Computed values

- ScPdSi [P63/mmc]: PET-MAD-S 1.6 (machine-learned potential) G_VRH 65.73 GPa, E_Hill 166.9 GPa, C11 266.2 GPa, C12 114.3 GPa, C13 72.10 GPa, C33 128.9 GPa